Rh2SbTe3 (Pm) was studied in r2SCAN, where its optical reflectivity R at 450 nm equals 52 %, its optical reflectivity R at 550 nm equals 48 %, its optical reflectivity R at 633 nm equals 47 % and its optical reflectivity R at 650 nm equals 46 %.